## gas-phase reaction GeCl4 → GeCl3 + Cl
a collision-limit estimate on ωB97M-V//PBE0-D3(BJ) results
remark: not checked against measurements
log₁₀ of the upper-bound high-pressure-limit rate coefficient in s⁻¹ at 200 °C: -22.7
log₁₀ of the upper-bound high-pressure-limit rate coefficient in s⁻¹ at 300 °C: -15.7
log₁₀ of the upper-bound high-pressure-limit rate coefficient in s⁻¹ at 400 °C: -10.7

## gas-phase reaction Ru(PhEt)(C4H6) → Ru(PhEt) + butadiene, C4H6: butadiene, PhEt: ethylbenzene
a collision-limit estimate on ωB97M-V//PBE0-D3(BJ) results
remark: not checked against measurements; unsure, as CCSD(T) disagrees
log₁₀ of the upper-bound high-pressure-limit rate coefficient in s⁻¹ at 200 °C: -16.3
log₁₀ of the upper-bound high-pressure-limit rate coefficient in s⁻¹ at 300 °C: -9.8
log₁₀ of the upper-bound high-pressure-limit rate coefficient in s⁻¹ at 400 °C: -5.2

## gas-phase reaction InCl3(PH3) → InCl3 + PH3
a collision-limit estimate on PBE0-D3(BJ) results
remark: not checked against measurements
log₁₀ of the upper-bound high-pressure-limit rate coefficient in s⁻¹ at 200 °C: 9.0
log₁₀ of the upper-bound high-pressure-limit rate coefficient in s⁻¹ at 300 °C: 10.4
log₁₀ of the upper-bound high-pressure-limit rate coefficient in s⁻¹ at 400 °C: 11.4

## gas-phase reaction WCl5(OMe2) → WCl5 + Me2O
a collision-limit estimate on r2SCAN-D4//PBE0-D3(BJ) results
remark: not checked against measurements; spin-orbit coupling is treated only roughly
log₁₀ of the upper-bound high-pressure-limit rate coefficient in s⁻¹ at 200 °C: 9.8
log₁₀ of the upper-bound high-pressure-limit rate coefficient in s⁻¹ at 300 °C: 11.1
log₁₀ of the upper-bound high-pressure-limit rate coefficient in s⁻¹ at 400 °C: 12.1

## gas-phase reaction NbO(OEt)3 → NbO(OEt)2 + OEt
a collision-limit estimate on CCSD(T)//PBE0-D3(BJ) results
remark: not checked against measurements
log₁₀ of the upper-bound high-pressure-limit rate coefficient in s⁻¹ at 200 °C: -30.2
log₁₀ of the upper-bound high-pressure-limit rate coefficient in s⁻¹ at 300 °C: -21.4
log₁₀ of the upper-bound high-pressure-limit rate coefficient in s⁻¹ at 400 °C: -15.3

## the gas-phase reaction MgPh2 → MgPh + Ph
a collision-limit estimate on ωB97M(2)//PBE0-D3(BJ) results
remark: not checked against measurements
log₁₀ of the upper-bound high-pressure-limit rate coefficient in s⁻¹ at 200 °C: -14.7
log₁₀ of the upper-bound high-pressure-limit rate coefficient in s⁻¹ at 300 °C: -8.8
log₁₀ of the upper-bound high-pressure-limit rate coefficient in s⁻¹ at 400 °C: -4.7

## gas-phase reaction Ru(cod)(CO)3 → Ru(cod)(CO)2 + CO, cod: 1,5-cyclooctadiene
a collision-limit estimate on PBE0-D3(BJ) results
remark: not checked against measurements
log₁₀ of the upper-bound high-pressure-limit rate coefficient in s⁻¹ at 200 °C: 1.4
log₁₀ of the upper-bound high-pressure-limit rate coefficient in s⁻¹ at 300 °C: 4.3
log₁₀ of the upper-bound high-pressure-limit rate coefficient in s⁻¹ at 400 °C: 6.3

## gas-phase reaction MgCp(NEt2) → MgCp + NEt2
a collision-limit estimate on CCSD(T)//PBE0-D3(BJ) results
remark: not checked against measurements
log₁₀ of the upper-bound high-pressure-limit rate coefficient in s⁻¹ at 200 °C: -14.7
log₁₀ of the upper-bound high-pressure-limit rate coefficient in s⁻¹ at 300 °C: -8.9
log₁₀ of the upper-bound high-pressure-limit rate coefficient in s⁻¹ at 400 °C: -4.8

## gas-phase reaction InMe2(OtBu) → InMe(OtBu) + Me
a collision-limit estimate on ωB97M-V//PBE0-D3(BJ) results
remark: not checked against measurements
log₁₀ of the upper-bound high-pressure-limit rate coefficient in s⁻¹ at 200 °C: -10.9
log₁₀ of the upper-bound high-pressure-limit rate coefficient in s⁻¹ at 300 °C: -5.9
log₁₀ of the upper-bound high-pressure-limit rate coefficient in s⁻¹ at 400 °C: -2.3

## the gas-phase reaction [GeEt2]2 → 2 GeEt2
a collision-limit estimate on PBE0-D3(BJ) results
remark: not checked against measurements
log₁₀ of the upper-bound high-pressure-limit rate coefficient in s⁻¹ at 200 °C: 0.5
log₁₀ of the upper-bound high-pressure-limit rate coefficient in s⁻¹ at 300 °C: 3.9
log₁₀ of the upper-bound high-pressure-limit rate coefficient in s⁻¹ at 400 °C: 6.2

## gas-phase reaction [InMe2Br]2 → 2 InMe2Br
a collision-limit estimate on ωB97M-V//PBE0-D3(BJ) results
remark: not checked against measurements
log₁₀ of the upper-bound high-pressure-limit rate coefficient in s⁻¹ at 200 °C: 5.3
log₁₀ of the upper-bound high-pressure-limit rate coefficient in s⁻¹ at 300 °C: 7.7
log₁₀ of the upper-bound high-pressure-limit rate coefficient in s⁻¹ at 400 °C: 9.4

## gas-phase reaction [Li(OiPr)]2 → 2 Li(OiPr)
a collision-limit estimate on ωB97M(2)//PBE0-D3(BJ) results
remark: not checked against measurements
log₁₀ of the upper-bound high-pressure-limit rate coefficient in s⁻¹ at 200 °C: -7.2
log₁₀ of the upper-bound high-pressure-limit rate coefficient in s⁻¹ at 300 °C: -2.5
log₁₀ of the upper-bound high-pressure-limit rate coefficient in s⁻¹ at 400 °C: 0.7

## gas-phase reaction TaMe → Ta + Me
a collision-limit estimate on PBE0-D3(BJ) results
remark: not checked against measurements; spin-orbit coupling is treated only roughly
log₁₀ of the upper-bound high-pressure-limit rate coefficient in s⁻¹ at 200 °C: -8.4
log₁₀ of the upper-bound high-pressure-limit rate coefficient in s⁻¹ at 300 °C: -4.3
log₁₀ of the upper-bound high-pressure-limit rate coefficient in s⁻¹ at 400 °C: -1.4

## gas-phase reaction Mo(NtBu)2(OH)2 → Mo(NtBu)2(OH) + OH
a collision-limit estimate on PBE0-D3(BJ) results
remark: not checked against measurements
log₁₀ of the upper-bound high-pressure-limit rate coefficient in s⁻¹ at 200 °C: -27.3
log₁₀ of the upper-bound high-pressure-limit rate coefficient in s⁻¹ at 300 °C: -19.2
log₁₀ of the upper-bound high-pressure-limit rate coefficient in s⁻¹ at 400 °C: -13.6

## gas-phase reaction [TiF4]2 → 2 TiF4
a collision-limit estimate on r2SCAN-D4//PBE0-D3(BJ) results
remark: not checked against measurements; at the collision or kT/h limit
log₁₀ of the upper-bound high-pressure-limit rate coefficient in s⁻¹ at 200 °C: 13.0
log₁₀ of the upper-bound high-pressure-limit rate coefficient in s⁻¹ at 300 °C: 13.1

## the gas-phase reaction IrBr4 → IrBr3 + Br
a collision-limit estimate on ωB97M(2)//PBE0-D3(BJ) results
remark: not checked against measurements; a ground state's spin is unsure
log₁₀ of the upper-bound high-pressure-limit rate coefficient in s⁻¹ at 200 °C: -4.2
log₁₀ of the upper-bound high-pressure-limit rate coefficient in s⁻¹ at 300 °C: -0.5
log₁₀ of the upper-bound high-pressure-limit rate coefficient in s⁻¹ at 400 °C: 2.0

## gas-phase reaction Ga(SiH3)Cl2 → Ga(SiH3)Cl + Cl
a collision-limit estimate on ωB97M-V//PBE0-D3(BJ) results
remark: not checked against measurements
log₁₀ of the upper-bound high-pressure-limit rate coefficient in s⁻¹ at 200 °C: -29.2
log₁₀ of the upper-bound high-pressure-limit rate coefficient in s⁻¹ at 300 °C: -21.2
log₁₀ of the upper-bound high-pressure-limit rate coefficient in s⁻¹ at 400 °C: -15.6

## gas-phase reaction [Pb(NEtMe)2]2 → 2 Pb(NEtMe)2
a collision-limit estimate on r2SCAN-D4//PBE0-D3(BJ) results
remark: not checked against measurements
log₁₀ of the upper-bound high-pressure-limit rate coefficient in s⁻¹ at 200 °C: 5.9
log₁₀ of the upper-bound high-pressure-limit rate coefficient in s⁻¹ at 300 °C: 8.4
log₁₀ of the upper-bound high-pressure-limit rate coefficient in s⁻¹ at 400 °C: 10.1

## gas-phase reaction W(PF3)5 → W(PF3)4 + PF3
a collision-limit estimate on ωB97M(2)//PBE0-D3(BJ) results
remark: not checked against measurements
log₁₀ of the upper-bound high-pressure-limit rate coefficient in s⁻¹ at 200 °C: -3.7
log₁₀ of the upper-bound high-pressure-limit rate coefficient in s⁻¹ at 300 °C: 0.1
log₁₀ of the upper-bound high-pressure-limit rate coefficient in s⁻¹ at 400 °C: 2.7

## gas-phase reaction SiH3Cl → SiH3 + Cl
a collision-limit estimate on PBE0-D3(BJ) results
remark: not checked against measurements
log₁₀ of the upper-bound high-pressure-limit rate coefficient in s⁻¹ at 200 °C: -32.2
log₁₀ of the upper-bound high-pressure-limit rate coefficient in s⁻¹ at 300 °C: -23.7
log₁₀ of the upper-bound high-pressure-limit rate coefficient in s⁻¹ at 400 °C: -17.7

## gas-phase reaction Cr(nacnac)3 → Cr(nacnac)2 + nacnac, nacnac: N,N'-dimethyl-2,4-pentanediiminato
a collision-limit estimate on PBE0-D3(BJ) results
remark: not checked against measurements
log₁₀ of the upper-bound high-pressure-limit rate coefficient in s⁻¹ at 200 °C: -8.0
log₁₀ of the upper-bound high-pressure-limit rate coefficient in s⁻¹ at 300 °C: -2.6
log₁₀ of the upper-bound high-pressure-limit rate coefficient in s⁻¹ at 400 °C: 1.1

## gas-phase reaction Sr(dmp)2 → Sr(dmp) + dmp, dmp: 3-dimethylaminopropyl
a collision-limit estimate on ωB97M(2)//PBE0-D3(BJ) results
remark: not checked against measurements
log₁₀ of the upper-bound high-pressure-limit rate coefficient in s⁻¹ at 200 °C: -6.2
log₁₀ of the upper-bound high-pressure-limit rate coefficient in s⁻¹ at 300 °C: -1.5
log₁₀ of the upper-bound high-pressure-limit rate coefficient in s⁻¹ at 400 °C: 1.8

## gas-phase reaction Fe(C2Me2)(CO)4 → Fe(CO)4 + butyne, C2Me2: 2-butyne, butyne: 2-butyne
a collision-limit estimate on ωB97M(2)//PBE0-D3(BJ) results
remark: not checked against measurements; far from the other functionals; a ground state's spin is unsure
log₁₀ of the upper-bound high-pressure-limit rate coefficient in s⁻¹ at 200 °C: -2.4
log₁₀ of the upper-bound high-pressure-limit rate coefficient in s⁻¹ at 300 °C: 1.5
log₁₀ of the upper-bound high-pressure-limit rate coefficient in s⁻¹ at 400 °C: 4.2

## gas-phase reaction Ge(CH2tBu)Cl3 → GeCl3 + CH2tBu
a collision-limit estimate on ωB97M(2)//PBE0-D3(BJ) results
remark: not checked against measurements
log₁₀ of the upper-bound high-pressure-limit rate coefficient in s⁻¹ at 200 °C: -16.2
log₁₀ of the upper-bound high-pressure-limit rate coefficient in s⁻¹ at 300 °C: -9.8
log₁₀ of the upper-bound high-pressure-limit rate coefficient in s⁻¹ at 400 °C: -5.3